| Formula | Case | Theory | Remark | ⟨ε∞⟩ |
|---|---|---|---|---|
| Dy-doped monoclinic Hf0.5Zr0.5O2 (P21/c) with Dy on 12.5% of cation sites and charge-compensating vacancies on 3.12% of O sites | zero stress, one Hf14Zr14Dy4O62 special quasirandom structure (SQS) | PBEsol | not checked against measurements | 4.98 |
| Er-doped monoclinic ZrO2 (P21/c) with Er on 18.8% of cation sites and charge-compensating vacancies on 4.69% of O sites | zero stress, one Zr26Er6O61 special quasirandom structure (SQS) | HSE06 | not checked against measurements | 4.29 |
| monoclinic (P21/c) HfO2 with La on 6.25% of the cation sites, Y on 6.25% of the cation sites and compensating vacancies on 3.12% of the O sites | stress-free, one quasi-random Hf28La2Y2O62 cell | r²SCAN | not checked against measurements | 4.48 |
| HfO2:V,N (P21/c monoclinic) with 6.25% cation-site V and 3.12% anion-site N | zero stress, one Hf30V2O62N2 special quasirandom structure (SQS) | LDA | not checked against measurements | 5.24 |
| monoclinic (P21/c) ZrO2 with Fe on 6.25% of the cation sites and compensating vacancies on 1.56% of the O sites | stress-free, one quasi-random Zr30Fe2O63 cell | r2SCAN+rVV10 | not checked against measurements | 4.96 |
| charge-compensated Cd-doped tetragonal HfO2 (P42/nmc) with Cd on 9.38% of cation sites and vacancies on 4.69% of O sites | zero stress, one Hf29Cd3O61 special quasirandom structure (SQS) | LDA | not checked against measurements; the tetragonal cell is distorted, and is tetragonal only on average | 5.10 |
| tetragonal P42/nmc phase of HfO2 with La (6.25% of cation sites) and Al (6.25% of cation sites), charge-balanced by vacancies on 3.12% of the O sublattice | zero stress, one Hf28La2Al2O62 special quasirandom structure (SQS) | PBEsol | not checked against measurements; the tetragonal cell is distorted, and is tetragonal only on average | 5.03 |
| charge-compensated Sc-doped tetragonal Hf0.5Zr0.5O2 (P42/nmc) with Sc on 6.25% of cation sites and vacancies on 1.56% of O sites | +3% biaxial strain relative to the polar phase's (111) plane, lowest-energy orientation for this phase, one Hf15Zr15Sc2O63 SQS cell | PBEsol | not checked against measurements; the tetragonal cell is distorted, and is tetragonal only on average | 5.24 |
| monoclinic (P21/c) HfO2 with Si on 6.25% of the cation sites, with the dopants filling adjacent cation planes in turn, normal to the polar phase's b axis | stress-free, Hf30Si2O64 cell | PBEsol | not checked against measurements | 4.86 |
| monoclinic (P21/c) HfO2 with Dy on 12.5% of the cation sites and compensating vacancies on 3.12% of the O sites | stress-free, one quasi-random Hf28Dy4O62 cell | PBEsol | not checked against measurements | 4.83 |
| polar orthorhombic (Pca21) HfO2 with Gd on 3.12% of the cation sites and Nb on 3.12% of the cation sites | zero stress, one Hf30GdNbO64 special quasirandom structure (SQS) | r²SCAN | not checked against measurements | 4.76 |
| charge-compensated Gd-doped tetragonal HfO2 (P42/nmc) with Gd on 12.5% of cation sites and vacancies on 3.12% of O sites | +2% biaxial strain relative to the polar phase's (111) plane, lowest-energy orientation for this phase, one Hf28Gd4O62 SQS cell | LDA | not checked against measurements; the tetragonal cell is distorted, and is tetragonal only on average | 5.05 |
| tetragonal (P42/nmc) ZrO2 with Dy on 12.5% of the cation sites and compensating vacancies on 3.12% of the O sites | stress-free, one quasi-random Zr28Dy4O62 cell | PBEsol | not checked against measurements | 5.42 |
| tetragonal (P42/nmc) ZrO2 with In on 3.12% of the cation sites and Nb on 3.12% of the cation sites | stress-free, one quasi-random Zr30InNbO64 cell | LDA | not checked against measurements | 5.61 |
| Mg-substituted polar orthorhombic ZrO2 with Mg on 9.38% of cation sites and 4.69% of the O sites vacant to compensate it | zero stress, one Zr29Mg3O61 special quasirandom structure (SQS) | LDA | not checked against measurements; a more distorted form of the stress-free polar phase is lower | 5.24 |
| charge-compensated Yb-doped tetragonal HfO2 (P42/nmc) with Yb on 12.5% of cation sites and vacancies on 3.12% of O sites | zero stress, one Hf28Yb4O62 special quasirandom structure (SQS) | r²SCAN | not checked against measurements; the tetragonal cell is distorted, and is tetragonal only on average; the cell is held, and may deform if free; nearer to cubic than to tetragonal | 4.62 |
| undoped tetragonal Hf0.75Zr0.25O2 (P42/nmc) with charge-uncompensated vacancies on 3.12% of O sites | zero stress, one Hf24Zr8O62 special quasirandom structure (SQS) | r2SCAN+rVV10 | not checked against measurements | 5.24 |
| polar orthorhombic (Pca21) ZrO2 with Nb on 6.25% of the cation sites and N on 3.12% of the anion sites | stress-free, one quasi-random Zr30Nb2O62N2 cell | PBEsol | not checked against measurements | 5.75 |
| Pb-doped monoclinic Hf0.5Zr0.5O2 (P21/c) with Pb on 6.25% of cation sites and charge-compensating vacancies on 3.12% of O sites | zero stress, one Hf15Zr15Pb2O62 special quasirandom structure (SQS) | HSE06 | not checked against measurements | 4.51 |
| tetragonal P42/nmc HfO2 with Ge substituting 25% of the cations | zero stress, one Hf24Ge8O64 special quasirandom structure (SQS) | r2SCAN+rVV10 | not checked against measurements; the tetragonal cell is distorted, and is tetragonal only on average; the cell is held, and may deform if free | 4.57 |
| polar orthorhombic (Pca21) ZrO2 with Sr on 6.25% of the cation sites and Mo on 6.25% of the cation sites | stress-free, one quasi-random Zr28Sr2Mo2O64 cell | PBEsol | not checked against measurements | 5.68 |
| Sn-alloyed polar Pca2₁ ZrO2 with Sn on 3.12% of cation sites | zero stress, one Zr31SnO64 special quasirandom structure (SQS) | HSE06 | not checked against measurements | 4.67 |
| charge-compensated Sr-doped tetragonal HfO2 (P42/nmc) with Sr on 6.25% of cation sites and vacancies on 3.12% of O sites | +2% biaxial strain relative to the polar phase's (111) plane, lowest-energy orientation for this phase, one Hf30Sr2O62 SQS cell | r²SCAN | not checked against measurements; the tetragonal cell is distorted, and is tetragonal only on average | 4.57 |
| tetragonal (P42/nmc) ZrO2 with Se on 1.56% of the anion sites | fully relaxed Zr32O63Se supercell | LDA | not checked against measurements; the tetragonal cell is distorted, and is tetragonal only on average; the cell is held, and may deform if free | 5.67 |
| tetragonal (P42/nmc) HfO2 with In on 6.25% of the cation sites and compensating vacancies on 1.56% of the O sites | clamped to the polar phase's (111) plane at -2% biaxial strain, in its own lowest orientation, one quasi-random Hf30In2O63 cell | r²SCAN | not checked against measurements; the tetragonal cell is distorted, and is tetragonal only on average | 4.56 |
| tetragonal polymorph of HfO2 (P42/nmc) with 3.12% of its cation sites taken by Y and 3.12% by Ta | zero stress, one Hf30YTaO64 special quasirandom structure (SQS) | HSE06 | not checked against measurements; the tetragonal cell is distorted, and is tetragonal only on average; the cell is held, and may deform if free | 4.44 |
| polar orthorhombic (Pca21) Hf0.5Zr0.5O2 with La on 12.5% of the cation sites and compensating vacancies on 3.12% of the O sites | stress-free, one quasi-random Hf14Zr14La4O62 cell | LDA | not checked against measurements | 5.23 |
| tetragonal (P42/nmc) ZrO2 with Ce on 6.25% of the cation sites | clamped to the polar phase's (111) plane at -1% biaxial strain, in its own lowest orientation, one quasi-random Zr30Ce2O64 cell | r2SCAN+rVV10 | not checked against measurements | 5.23 |
| monoclinic (P21/c) HfO2 with Al on 18.8% of the cation sites and compensating vacancies on 4.69% of the O sites | stress-free, one quasi-random Hf26Al6O61 cell | r²SCAN | not checked against measurements | 4.24 |
| charge-compensated Cd-doped tetragonal ZrO2 (P42/nmc) with Cd on 6.25% of cation sites and vacancies on 3.12% of O sites | zero stress, one Zr30Cd2O62 special quasirandom structure (SQS) | LDA | not checked against measurements | 5.52 |
| tetragonal (P42/nmc) ZrO2 with Ba on 3.12% of the cation sites and compensating vacancies on 1.56% of the O sites | clamped to the polar phase's (001) plane at 0% biaxial strain, in its own lowest orientation, one quasi-random Zr31BaO63 cell | r2SCAN+rVV10 | not checked against measurements | 5.03 |
| polar orthorhombic (Pca21) HfO2 with Sc on 9.38% of the cation sites and P on 9.38% of the cation sites | zero stress, one Hf26Sc3P3O64 special quasirandom structure (SQS) | HSE06 | not checked against measurements | 4.19 |